Calculations on Tl2PbMnCl8 in P2/m with r²SCAN+U+rVV10 yield an E_form of -1.13 eV per atom.